| crystal | case | theory | remark | result |
|---|---|---|---|---|
| amorphous oxide with a metal composition of In:Ga:Zn = 1:2:1 | O atom (bonded to 3 Ga; 2.86 Å from the defect) at an O vacancy (charge +2; the missing O was bonded to 3 Ga; nearest metals Ga at 2.5 Å, Ga at 2.7 Å, Ga at 3.3 Å, Zn at 3.3 Å and Zn at 3.4 Å) | DFT (r2SCAN) | such values missed their lab check; a learned potential made the glass; includes a lasting rearrangement of the glass | ¹⁷O QCC (C_Q) 4.78 MHz; electric field gradient asymmetry parameter 0.66 |
| amorphous oxide with a metal composition of In:Ga:Zn = 1:3:2 | O atom (bonded to 1 Ga and 2 Zn at 1.83 to 1.96 Å), defect-free quenched configuration #2 | LAK on r2SCAN geometries | such values missed their lab check; a learned potential made the glass | ¹⁷O QCC (C_Q) 4.67 MHz |
| amorphous InGaZnO4 of low density (5.24 g/cm³) | O atom (bonded to 2 Ga and 2 Zn; 2.71 Å from the defect) at interstitial H (charge -1; as H on metal; nearest metals Zn at 1.6 Å, Zn at 2.6 Å, Ga at 2.7 Å, Zn at 3.1 Å and In at 3.1 Å) | DFT (r2SCAN) | such values missed their lab check; a learned potential made the glass; usually not the lowest form at this charge | ¹⁷O QCC (C_Q) 3.06 MHz; electric field gradient asymmetry parameter 0.40 |
| amorphous oxide of In and Ga in the atomic ratio 1:1 | O atom (of a hydroxyl; neighbours In at 2.13 Å (which has 6 O), In at 2.16 Å (5 O), Ga at 2.28 Å (6 O); H at 0.985 Å; 0.99 Å from the defect) at interstitial H (charge +1; as a hydroxyl; nearest metals In at 2.6 Å, Ga at 2.8 Å, In at 2.8 Å, Ga at 3.0 Å and Ga at 3.0 Å) | HSE06 on r2SCAN geometries | such values missed their lab check; a learned potential made the glass | ¹⁷O QCC (C_Q) -5.59 MHz; electric field gradient asymmetry parameter 0.11 |
| amorphous In-Ga-Zn oxide (In:Ga:Zn = 1:1:2) | O atom (bonded to 1 In and 3 Zn; 3.31 Å from the defect) at interstitial H (charge +1; as a hydroxyl; nearest metals In at 2.5 Å, Zn at 2.5 Å, In at 2.7 Å, In at 2.7 Å and Zn at 2.7 Å) | DFT (r2SCAN) | such values missed their lab check; a learned potential made the glass | ¹⁷O QCC (C_Q) 2.35 MHz; electric field gradient asymmetry parameter 0.41 |
| amorphous In-Zn oxide (In:Zn = 5:1) | O atom (bonded to 4 In; 2.63 Å from the defect) at interstitial H (charge -1; as a hydroxyl; nearest metals In at 2.4 Å, In at 2.6 Å, In at 2.6 Å, In at 2.9 Å and In at 3.0 Å) | LAK on r2SCAN geometries | such values missed their lab check; a learned potential made the glass; it may ionize in a larger cell; metals trap two of the electrons, and in HSE06 such forms are almost never as stable as charge +1; includes a lasting rearrangement of the glass | ¹⁷O QCC (C_Q) -2.45 MHz |
| amorphous In-Ga-Zn oxide (In:Ga:Zn = 3:1:1) | O atom (bonded to 1 In, 1 Ga and 1 Zn; 2.19 Å from the defect) at interstitial H (charge -1; as H on metal; nearest metals Zn at 1.7 Å, In at 1.9 Å, Zn at 2.5 Å, Ga at 3.0 Å and In at 3.1 Å) | DFT (r2SCAN) | such values missed their lab check; a learned potential made the glass; usually not the lowest form at this charge | ¹⁷O QCC (C_Q) 5.07 MHz; electric field gradient asymmetry parameter 0.84 |
| amorphous oxide with a metal composition of In:Ga:Zn = 2:1:2 | O atom (bonded to 3 In and 1 Zn; 3.95 Å from the defect) at interstitial H (charge -1; as a hydroxyl; nearest metals Zn at 2.3 Å, In at 2.5 Å, Zn at 2.5 Å, In at 2.6 Å and Ga at 2.7 Å) | DFT (r2SCAN) | such values missed their lab check; a learned potential made the glass; it may ionize in a larger cell; metals trap two of the electrons, and in HSE06 such forms are almost never as stable as charge +1; includes a lasting rearrangement of the glass | ¹⁷O QCC (C_Q) -1.83 MHz; electric field gradient asymmetry parameter 0.60 |